First-principles data

r2SCAN run on monoclinic Mn3Rh2Se8 (#12) (remark: not the ground state) finished: average distance between Rh and its 6 nearest neighbours = 2.505 Å
r2SCAN run on monoclinic Mn3IrRhSe8 (#8) (remark: not the ground state) finished: average distance between Rh and its 6 nearest neighbours = 2.506 Å, average distance between Ir and its 6 nearest neighbours = 2.505 Å
HSE06 run on arsenopyrite-type rhodium diphosphide finished: average distance between Rh and its 6 nearest neighbours = 2.349 Å